Calculations on an O atom (neighbours Ga at 1.86 Å (which has 4 O), Ga at 2.08 Å (4 O), In at 2.13 Å (5 O), In at 2.47 Å (6 O); 2.46 Å from the defect) at an O vacancy (charge 0; the missing O was bonded to 1 In and 2 Ga; nearest metals In at 1.8 Å, Ga at 1.8 Å, Ga at 2.7 Å, Ga at 3.0 Å and In at 3.6 Å) in a-InGaO (In:Ga = 2:1) with LAK ΔSCF on r²SCAN geometries (remark: not checked against measurements; a learned potential made the glass; the structure isn't a minimum in HSE06; it may ionize in a larger cell) yield an O 1s chemical shift in binding energy, referenced to the average of all O sites in the defect-free film of 0.27 eV. Calculations on an O atom (bonded to 2 Si at 1.66 Å with an angle of 175°; 1.5 Å from the defect's centre; 2.6 Å into the amorphous Si4O5N2 from the interface) at an O vacancy with added F (charge -1; 2.1 Å into the amorphous Si4O5N2 from the interface) in a stack of Si4O5N2 on Si(001) with PBEsol ΔSCF on HSE06 geometries (remark: atoms' shifts narrowly missed their lab check; one small model of the interface) yield an EB − ⟨EB⟩ for O 1s (average taken inside the amorphous Si4O5N2 without the defect) of -0.26 eV, an initial-state contribution to the O 1s core-level shift relative to the mean line position inside defect-free amorphous Si4O5N2 of 0.27 eV and a screening contribution to the O 1s binding-energy shift with respect to the average inside the a-Si4O5N2 without the defect of -0.53 eV.